Simulation summary

Calculations on BaZnBO3F in P-6 (+3% biaxial strain in the (11-20) plane) with TASK yield a computed minimum vertical band gap of 6.291 eV. Calculations on MgHfIr2 in Fm-3m with rev-vdW-DF2 yield a computed band gap of 0.00 eV. Calculations on Ni3Ag2AuIn6 in #148 with r2SCAN yield a N(E) within ~0.4 eV of EF of 0.449 states/eV per atom, a Γ-point frequency of the computational cell's topmost phonon branch of 221.1 cm^-1 and an energy relative to the composition-weighted average of NiAuIn2 and NiAgIn2 in their P-3m1 forms of 1.800 meV per atom. Calculations on MgLa2GeO6 in R-3 (at 10 GPa) with PBEsol yield a lowest zone-center optical phonon frequency (negative if imaginary) of 31.71 cm^-1.